Calculated properties

r2SCAN run on Pt2Ag (P-3m1) finished: total DOS at the Fermi energy calculated with SOC = 0.84 per eV per atom
r2SCAN run on Ce3PdPt2InSn2 (Amm2) finished: total DOS at the Fermi energy calculated with SOC = 0.81 per eV per atom
r2SCAN run on YMgInSn (Pmmm) finished: total DOS at the Fermi energy calculated with SOC = 0.42 per eV per atom
r2SCAN+rVV10 run on NaCl-type NpTe finished: total DOS at the Fermi energy calculated with SOC = 0.73 per eV per atom
r2SCAN run on RhPd2Pt6 (C2/m) finished: total DOS at the Fermi energy calculated with SOC = 1.32 per eV per atom
r2SCAN run on Mg5Pt6Cu (Immm) finished: total DOS at the Fermi energy calculated with SOC = 0.27 per eV per atom, spin-orbit-corrected cohesive energy E_coh = 4.37 eV atom⁻¹
r2SCAN run on HfTiNbSn (P4mm) finished: total DOS at the Fermi energy calculated with SOC = 0.64 per eV per atom
r2SCAN run on CaAuScSe3 (P21/m) finished: total DOS at the Fermi energy calculated with SOC = 0.03 per eV per atom
r2SCAN run on Mn6Sn2CN (P4/mmm) finished: total DOS at the Fermi energy calculated with SOC = 0.34 per eV per atom
r2SCAN run on Mn2Au6Al (P42/mnm) finished: total DOS at the Fermi energy calculated with SOC = 0.25 per eV per atom
r2SCAN+rVV10 run on La6InTe5 (C2/m) finished: total DOS at the Fermi energy calculated with SOC = 0.50 per eV per atom
r2SCAN run on Ca2TaIr3 (P63/mmc) finished: total DOS at the Fermi energy calculated with SOC = 0.56 per eV per atom, spin-orbit-corrected cohesive energy E_coh = 5.76 eV atom⁻¹
r2SCAN run on La3Ir2PtZn3 (P-62m) finished: total DOS at the Fermi energy calculated with SOC = 0.54 per eV per atom, spin-orbit-corrected cohesive energy E_coh = 4.51 eV atom⁻¹
r2SCAN run on PtZn5 (C2/m) finished: total DOS at the Fermi energy calculated with SOC = 0.22 per eV per atom, spin-orbit-corrected cohesive energy E_coh = 2.34 eV atom⁻¹
r2SCAN run on DyAu2Si2 (I4/mmm) finished: total DOS at the Fermi energy calculated with SOC = 0.23 per eV per atom
r2SCAN run on NiPdCuSb (F-43m) finished: total DOS at the Fermi energy calculated with SOC = 0.45 per eV per atom
r2SCAN run on UPt (Cmcm) finished: total DOS at the Fermi energy calculated with SOC = 1.38 per eV per atom
r2SCAN run on Ce6Ru2Pb (C2/m) finished: total DOS at the Fermi energy calculated with SOC = 1.73 per eV per atom
r2SCAN run on Cu2Au5Zn (I4/mmm) finished: total DOS at the Fermi energy calculated with SOC = 0.30 per eV per atom
r2SCAN run on LaYIr2Ge4 (Immm) finished: total DOS at the Fermi energy calculated with SOC = 0.38 per eV per atom
r2SCAN run on YHfNi2Al4 (Amm2) finished: total DOS at the Fermi energy calculated with SOC = 0.26 per eV per atom, spin-orbit-corrected cohesive energy E_coh = 4.84 eV atom⁻¹
r2SCAN run on LaPt4Zn2Al (R-3m) finished: total DOS at the Fermi energy calculated with SOC = 0.45 per eV per atom, spin-orbit-corrected cohesive energy E_coh = 4.74 eV atom⁻¹
r2SCAN run on La4Ir3Ge (Pmm2) finished: total DOS at the Fermi energy calculated with SOC = 0.52 per eV per atom
r2SCAN run on Sr5AuZn4 (P4/mmm) finished: total DOS at the Fermi energy calculated with SOC = 0.67 per eV per atom